Simulation summary

Task: estimate the PBEsol result for Ti3TaC2N2 in R-3m (+1.5% biaxial strain parallel to (10-10)).
Answer: (10-10) out-of-plane strain -0.846 %